First-principles data

With DFT-r2SCAN, we obtain for the (111) surface of Co2InGe (Fm-3m) a γ$_{surf}$ of 0.87 J m⁻².
Calculations on TiVGaN(10$\bar{1}$1) surface (No. 186) with DFT-r2SCAN yield a γ$_{surf}$ of 1.90 J m⁻².
Calculations on the (0001) surface of MnNb3S6 (P6322) with r2SCAN+rVV10 yield a γ$_{surf}$ of 0.80 J m⁻².
With DFT-r2SCAN, we obtain for Hf$_3$SiO$_8$(100) surface (No. 121) a γ$_{surf}$ of 1.53 J m⁻².